Calculations on Cs2CdF4 (I4/mmm) with r2SCAN yield an average Bader volume per Cs atom of 34.9 Å^3, an average Bader volume per Cd atom of 13.8 Å^3 and an average Bader volume per F atom of 15.8 Å^3.

Calculations on AgCa8N4 (I4/m) with r2SCAN yield an average Bader volume per Ag atom of 58.5 Å^3, an average Bader volume per Ca atom of 15.9 Å^3 and an average Bader volume per N atom of 22.3 Å^3.

With r2SCAN, we obtain for RhSc6Sn2 (P-62m) an average Bader volume per Sc atom of 13.9 Å^3, an average Bader volume per Rh atom of 38.2 Å^3 and an average Bader volume per Sn atom of 40.1 Å^3.

With r2SCAN, we obtain for La2MgNSn (P4/mmm) an average Bader volume per La atom of 23.3 Å^3, an average Bader volume per Mg atom of 8.8 Å^3, an average Bader volume per Sn atom of 45.5 Å^3 and an average Bader volume per N atom of 18.3 Å^3.

With r2SCAN, we obtain for BaSc2Pt9 (R-3m) an average Bader volume per Ba atom of 21.3 Å^3, an average Bader volume per Sc atom of 11.4 Å^3 and an average Bader volume per Pt atom of 19.5 Å^3.

Calculations on Ni3TeO6 (R3) with r2SCAN+U yield an average Bader volume per Ni atom of 8.9 Å^3, an average Bader volume per Te atom of 8.7 Å^3 and an average Bader volume per O atom of 11.5 Å^3.

With r2SCAN, we obtain for N2OSc3 (Immm) an average Bader volume per Sc atom of 8.9 Å^3, an average Bader volume per O atom of 12.6 Å^3 and an average Bader volume per N atom of 14.0 Å^3.

Calculations on CuInZr (P-62m) with r2SCAN yield an average Bader volume per Zr atom of 16.1 Å^3, an average Bader volume per Cu atom of 17.9 Å^3 and an average Bader volume per In atom of 21.2 Å^3.

With r2SCAN+rVV10, we obtain for Mg2In2Bi (P4/mbm) an average Bader volume per Mg atom of 8.5 Å^3, an average Bader volume per In atom of 35.3 Å^3 and an average Bader volume per Bi atom of 36.7 Å^3.

Calculations on gamma-gallium selenide with r2SCAN+rVV10 yield an average Bader volume per Ga atom of 17.2 Å^3 and an average Bader volume per Se atom of 31.8 Å^3.

Calculations on Tl3Ce2CrSe6 (C2/m) with r2SCAN+rVV10 yield an average Bader volume per Tl atom of 30.7 Å^3, an average Bader volume per Ce atom of 21.1 Å^3, an average Bader volume per Cr atom of 11.8 Å^3 and an average Bader volume per Se atom of 32.1 Å^3.

Calculations on monoclinic rubidium dichromate (P2_1/c) with r2SCAN yield an average Bader volume per Rb atom of 26.0 Å^3, an average Bader volume per Cr atom of 7.4 Å^3 and an average Bader volume per O atom of 18.6 Å^3.

With r2SCAN+rVV10, we obtain for Ta2PdS5 (Cmcm) an average Bader volume per Pd atom of 17.8 Å^3, an average Bader volume per Ta atom of 11.8 Å^3 and an average Bader volume per S atom of 24.6 Å^3.

With r2SCAN, we obtain for AsFeO3ScSr2 (P4/nmm) an average Bader volume per Sr atom of 17.3 Å^3, an average Bader volume per Fe atom of 13.6 Å^3, an average Bader volume per Sc atom of 8.6 Å^3, an average Bader volume per As atom of 27.8 Å^3 and an average Bader volume per O atom of 15.4 Å^3.

Calculations on Pd9SnZr2 (P4/mmm) with r2SCAN yield an average Bader volume per Zr atom of 12.4 Å^3, an average Bader volume per Pd atom of 16.8 Å^3 and an average Bader volume per Sn atom of 15.9 Å^3.

With r2SCAN, we obtain for Hf3NbZn8 (P3m1) an average Bader volume per Hf atom of 16.3 Å^3, an average Bader volume per Nb atom of 18.2 Å^3 and an average Bader volume per Zn atom of 15.3 Å^3.